When hydrogen at a Σ13 (431)[-111] symmetrical tilt grain boundary in body-centered cubic molybdenum (interstitial solute, N/A = 0.99 nm⁻²) is calculated with PBEsol + Landauer transport (remark: the same calculation in r2SCAN missed its lab check on pure metals' clean boundaries; may not be converged), the change in specific resistance relative to the clean grain boundary is -0.012 fΩ m², the area-normalized resistance is 0.758 fΩ m², the mean reflection coefficient for electrons is 48.2 % and the conductance per area from the Landauer formula is 0.6357 ×10¹⁵ S/m².
We ran scalar-relativistic r2SCAN on a free pair of neutral magnesium and scandium atoms (for the lowest-energy unrestricted determinant found) and found that its S² expectation value at an internuclear distance of 0.15 Å is 3.75, its S² expectation value at an internuclear distance of 0.2 Å is 0.75, its S² expectation value at an internuclear distance of 0.25 Å is 0.75, its S² expectation value at an internuclear distance of 0.3 Å is 0.75, its S² expectation value at an internuclear distance of 0.35 Å is 0.75 and its S² expectation value at an internuclear distance of 0.4 Å is 0.76.
When the band of the Si-Si stretch of SiH3 bonded to Si (mixed with the motion of the slab's own bonds; 2 modes per cell) at the reacting site after the step Si2H6(g) → SiH3* + SiH3* (at an adatom and the nearest rest atom (bare Si and bare Si)) on clean Si(111)-2×2 with adatoms (lateral cell size 1.5 nm²) is calculated with PBEsol (remark: not checked against measurements; the product may have lower forms; less sure, as it couples to atoms that were held), the per-cell infrared absorption intensity for light polarized normal to the surface is 5.1 km/mol.
When Bi substituting for Pt at an intrinsic stacking fault (ISF) on (111) in Pt (space group Fm-3m, #225) is calculated with PBEsol on r2SCAN geometries (remark: not checked against measurements), the ΔE_seg (site adjacent to the fault plane, nearest position, negative = segregation favored) is -0.338 eV.
When Rh(CH2CHCH2)3(ads) → Rh(CH2CHCH2)2(CH2CHCH)(ads) + H(ads) on Rh(111) at a NH precoverage of 5.7 nm⁻² (simulation cell of 1.57 nm² in the surface plane) is calculated with optB88-vdW//rev-vdW-DF2 (remark: the same calculation in rev-vdW-DF2 missed its lab check on clean surfaces' barriers; the barrier may be too low, as DFT didn't follow the whole path; DFT didn't follow the whole path; it binds differently on the clean surface), the transition-state destabilisation relative to the clean surface, both energies referenced to the gas (positive = less stable) is 0.76 eV.
We ran r2SCAN+rVV10 on a gain peak (mostly the N-C stretch of C bonded to two C and N) in the infrared difference spectrum (after less before, reacting groups only, field normal to the surface, 20 cm-1 line width) of the step aniline → NHPh* + H* (aniline dissociates at a bond to H) on clean Cu(111) (lateral cell size 0.9 nm²) (remark: not checked against measurements; the product may have lower forms) and found that its height-matched single-line IR intensity gained per simulation cell is 2.3 km/mol.
We ran LAK ΔSCF on r2SCAN geometries on an O atom (neighbours Ga at 1.83 Å (which has 4 O), Ga at 1.90 Å (3 O), Zn at 1.93 Å (4 O); 3.5 Å from the defect) at an O vacancy holding one H (charge -1; as H on metal; the missing O was bonded to 2 Ga and 1 Zn; nearest metals Zn at 1.6 Å, Ga at 1.8 Å, Ga at 1.9 Å, Zn at 3.2 Å and In at 3.3 Å) in glassy InGaZnO4 (remark: not checked against measurements; a learned potential made the glass; it may ionize in a larger cell; metals trap two of the electrons, and in HSE06 such forms are almost never as stable as charge +1; without the cell's charged background, about 0.2 eV higher per unit of positive charge) and found that its O 1s core-level shift (CLS) from the mean O binding energy in the pristine film is -0.23 eV.
When a surface Ru atom (bonded to H and 9 Ru, and to C of the adsorbate; 1.0 Å below the adsorbate-free surface's top heavy atom) beside the adsorbed product of the step Ru(dmbd)(CO)3 → C9H9O3Ru* + H* (Ru(dmbd)(CO)3 dissociates at a C-H bond of one of the diene's methyls; dmbd = 2,3-dimethylbutadiene) on Ru(0001) with one hcp-bound O atom per four top-layer Ru atoms (2×2 periodicity) (θ = 0.99 nm⁻²) is calculated with RPBE ΔSCF on r2SCAN+rVV10 geometries (remark: its lab check passed, but had no case like this; the product may have lower forms), the binding energy of the Ru 3d5/2 photoemission line (zero at the Fermi level, calibrated using one measured line) is 279.66 eV and the Ru 3d5/2 core-level shift with respect to the substrate line is -0.34 eV.
When gaseous HfFCl (name: chlorofluorohafnium) is calculated with binary-encounter-Bethe (BEB) theory on Hartree-Fock orbitals with an ωB97M-V threshold (remark: not checked against measurements; Hartree-Fock's electronic state may differ from DFT's), the peak electron-impact TICS is 8.50 Å² and the electron energy at the ionization cross section maximum is 71 eV.
We ran r2SCAN on an O atom (bonded to 1 In, 1 Ga and 1 Zn; 3.50 Å from the defect) at an O vacancy (charge +2; the missing O was bonded to 2 In and 2 Zn; nearest metals Zn at 2.1 Å, In at 2.1 Å, In at 2.5 Å, Zn at 2.7 Å and Zn at 3.3 Å) in amorphous phase of In-Ga-Zn-O with 1:1:2 cation stoichiometry (remark: such values missed their lab check; a learned potential made the glass) and found that its ¹⁷O quadrupolar coupling constant C_Q is 4.90 MHz and its electric field gradient asymmetry parameter is 0.64.
We ran PBE0-D3(BJ) on the gas-phase reaction SnMe3Cl → SnMe3 + Cl and found that its bond dissociation enthalpy at 298 K is 412.3 kJ mol⁻¹ and its reaction entropy change at 298 K, 1 bar is 133 J/(mol K).
We ran rev-vdW-DF2 on the band of the antisymmetric C-H stretch of CH3 bonded to In (4 modes per cell) at the reacting site after the step O-H* + InMe3 → O-InMe2* + CH4 on α-cristobalite SiO2(101) with a single-silanol density of 4.9 nm⁻² (lateral cell size 1.6 nm²) (remark: the product may have lower forms) and found that its mean length of the bonds involved in the stretch is 1.098 Å.
When SiH2CH2CHCH2(ads) → SiHCH2CHCH2(ads) + H(ads) on Si-terminated NiSi2(111) is calculated with harmonic transition-state theory on optB88-vdW//rev-vdW-DF2 (remark: the same calculation in rev-vdW-DF2 missed its lab check on barriers; the saddle is mainly another motion than the bond's breaking), the log10 kf(200 °C) in s⁻¹ is 5.5, the log10 kf(300 °C) in s⁻¹ is 6.7, the log10 kf(400 °C) in s⁻¹ is 7.6 and the log10 of the reverse rate constant in s⁻¹ at 300 °C, per site at unit coverages is 5.6.
When gaseous GaMe(SMe)⁺ (singlet, cation of: (methanethiolato)(methyl)gallium) is calculated with ωB97X-D3(BJ), the centre-to-ligand Ga–C distance is 1.910 Å, the r(Ga-S) is 2.104 Å and the θ(C–Ga–S) is 178 °.
We ran binary-encounter-Bethe (BEB) theory on Hartree-Fock orbitals with an ωB97M-V threshold on gaseous Mo(CO)(PH3) (name: carbonyl(phosphine)molybdenum) (remark: not checked against measurements; Hartree-Fock's electronic state may differ from DFT's; a ground state's spin is unsure) and found that its electron-impact total ionization cross section (TICS) at 50 eV is 13.9 Å², its electron-impact total ionization cross section (TICS) at 70 eV is 14.3 Å², its electron-impact total ionization cross section (TICS) at 100 eV is 13.7 Å², its electron-impact total ionization cross section (TICS) at 200 eV is 10.8 Å², its electron-impact total ionization cross section (TICS) at 500 eV is 6.28 Å² and its electron-impact total ionization cross section (TICS) at 1000 eV is 3.80 Å².
When MoO(NH2)Cl2 adsorbed on Mo/N-terminated β-Mo2N(001) is calculated with rev-vdW-DF2, the d_min(Mo_ads-Mo_surf) is 2.78 Å, the nearest-neighbour Cl_ads–Mo_surf distance is 2.48 Å, the nearest-neighbour N_ads–Mo_surf distance is 2.12 Å, the nearest-neighbour O_ads–Mo_surf distance is 2.02 Å, the longest Mo-Cl bond length in the adsorbate is 2.48 Å and the intra-adsorbate Mo–N bond length is 2.11 Å.
When interstitial H (charge 0; as H on metal; nearest metals Zn at 1.8 Å, Ga at 2.4 Å, Ga at 2.6 Å, Ga at 3.1 Å and Ga at 3.3 Å) in amorphous In-Ga-Zn oxide (In:Ga:Zn = 1:3:2) is calculated with LAK on r2SCAN geometries (remark: not checked against measurements; a learned potential made the glass; this form is never the stable one in HSE06), the standard deviation of the complete electron paramagnetic resonance line shape from hyperfine coupling to indium, gallium and hydrogen nuclei is 19.5 mT, the second-moment width √M2 of the full In, Ga and H ESR hyperfine envelope omitting the nucleus with the largest share of M2 is 2.5 mT and the normalized participation ratio of the spin density (~170-atom cell) is 0.029.
When a Ti atom occupying an Al lattice site (TiAl) in theta-CuAl2 (space group I4/mcm, #140) is calculated with RPBE (remark: not checked against measurements), the relaxation volume ΔV_rel is -0.4 Å^3, the rate of change of formation energy with (001) in-plane biaxial tensile strain is 8 meV/% and the dE_f/dε (uniaxial stress ∥ [100], tensile ε > 0) is 2 meV/%.
When GaN (wurtzite), Zn content 16.7% and Si content 16.7% of cation sites (film orientation (0001), -2% biaxial strain, Ga32Zn8Si8N48 simulation cell, one quasi-random structure) is calculated with PBEsol (remark: not checked against measurements), the ε11^S (static, ⊥ c) is 9.97 and the c-axis static dielectric constant, strain-clamped is 11.35.
When a regular O atom near the interface of amorphous SiO2 on amorphous InGaZnO4 (0.1 Å into the amorphous SiO2 from interface 2, total charge +1, reaction: O-H → H on another O, sought towards the channel's middle) is calculated with HSE06 + transition-state theory with a kT/h prefactor (remark: one path at one site in one model; not checked against measurements), the order of magnitude, log10(k/s⁻¹), of the forward rate with zero-point vibrational energy correction at 125 °C is 3.9, the order of magnitude, log10(k/s⁻¹), of the forward rate with zero-point vibrational energy correction at 400 °C is 7.8, the log10(k_rev/s⁻¹) with zero-point energy correction at 125 °C is -1.7 and the log10(k_rev/s⁻¹) with zero-point energy correction at 400 °C is 4.5.
When a Cl atom (bonded to Al, and to Si of the surface) of intact adsorbed AlMe2Cl on bare β-Si3N4(0001) (coverage 0.67 per nm²) is calculated with PBEsol ΔSCF on r2SCAN+rVV10 geometries (remark: not checked against measurements; the surface is metastable, as it has a lower form; at best metastable, as a reacted form is lower), the core-level Cl 2p3/2 binding-energy shift (relative to Cl bonded to Al in gaseous AlMe2Cl) is 1.05 eV.
When the reaction Si (adatom) + Ga (top layer) → Si (top layer) + Ga (adatom) (an adatom's exchange into the top layer) on bare GaSb(110) surface (1.58 nm² slab cell) is calculated with transition-state theory on r2SCAN+rVV10 (remark: not checked against measurements), the log k (base 10, s⁻¹) relative to an intermediate as the starting state, T = 400 °C is 6.0, the log k (base 10, s⁻¹) relative to an intermediate as the starting state, T = 550 °C is 7.2 and the log k (base 10, s⁻¹) relative to an intermediate as the starting state, T = 700 °C is 8.1.
When HfCuSiAs (space group P4/nmm, #129) (structure optimized with r2SCAN) is calculated with r2SCAN+SOC + Boltzmann transport with a constant mean free path (remark: the same calculation in r2SCAN missed its lab check; so anisotropic that a polycrystal's value can lie far from the mean), the apparent Hall density at T = 295 K based on the magnitude of the average RH is 1.05 ×10²² cm⁻³ and the Hall mobility per nm of mean free path at 295 K is 1.96 cm²/Vs.
When Al_Pt-V_Pt pair in Pt-Al compound PtAl2 (space group Fm-3m, #225) is calculated with r2SCAN + transition-state theory with r2SCAN vibrations (remark: this method missed its lab check on diffusion in compounds; a lower path may exist), the log10 Dd (Dd in cm²/s, diffusivity of the defect itself, T = 300 °C) is -22.9.